First-principles data

[HSE06 ΔSCF on r2SCAN+rVV10 geometries] gaseous butanol (BuOH), C atom (bonded to 2 H, O and C), isolated molecule: C 1s core ionization energy (vacuum-level reference, calibrated using one measured peak) = 292.13 eV, XPS chemical shift of C 1s vs. C bonded to 4 H in CH4(g) = 1.29 eV
[rev-vdW-DF2] bare (001)-oriented monoclinic HfO2 surface, ordered monolayer of the alcohol C4H10O (R-OH → RO* + H*, R = butyl, H* on a surface anion), 2.53 molecules per nm², 2 per cell (remark: not checked against measurements): reaction energy per molecule relative to the uncoated surface and gas-phase molecules (negative = favorable) = -2.47 eV, energy change per unit area on reaction of the gas with the uncoated surface (negative if energy is released) = -6.2 eV/nm²